HSE06 run on GaOF (Pmn2₁) finished: calculated band-gap energy = 4.2 eV
HSE06 run on GaSeI (P3m1) finished: calculated band-gap energy = 0.9 eV
r2SCAN+rVV10 run on Pd3Pb2Te2 (Pmmn) finished: calculated band-gap energy = 0.0 eV
DD-r2SCANH with spin-orbit coupling run on KCuAu2S2 (P21/m) finished: calculated band-gap energy = 2.2 eV
HSE06 run on ErSeI (Pmmn) (remark: 4f levels left out) finished: calculated band-gap energy = 2.9 eV
DD-r2SCANH with spin-orbit coupling run on CsAlS₂ (C2/c) finished: calculated band-gap energy = 6.0 eV
r²SCAN run on LiMnS₂ (Pmmn) finished: calculated band-gap energy = 0.2 eV
r2SCAN+D4 run on Hg3HfSe2F6 (P-3m1) finished: calculated band-gap energy = 2.9 eV
r2SCAN+rVV10 run on Be(BF₄)F (Cc) finished: calculated band-gap energy = 9.2 eV
HSE06 run on ReTe₂ (F4̄3m) finished: calculated band-gap energy = 0.6 eV
HSE06 run on NiAs-type MnSe finished: calculated band-gap energy = 2.0 eV; vs expt.: MnSe (NaCl type, Fm-3m): band gap = 2.5 eV
HSE06 run on BeZnSn₂Sb₄ (I4̄) finished: calculated band-gap energy = 0.7 eV
HSE06 run on tetragonal BaMoO₄ finished: calculated band-gap energy = 5.7 eV; vs expt.: optical gap = 4.47 eV (scheelite, powder, ball-milled 30 min at 850 rpm, crystallite size 27 nm, UV-Vis absorption)
HSE06 run on Tl₄SnS₃ (I4/mcm) finished: calculated band-gap energy = 0.0 eV
evGW0 run on Na2PtS2 (C2/m) finished: calculated band-gap energy = 2.4 eV
HSE06 run on RbNa2Ag3Sb2 (R-3m) finished: calculated band-gap energy = 1.0 eV